- InMg$_{2}$N (#166): DFT-r2SCAN DOS within ~0.2 eV of E$_{F}$ 0.246 states/eV per atom